First-principles data

r2SCAN meta-GGA gives CeZn5 in P6/mmm a largest spin moment on one atom of 0.898 μB.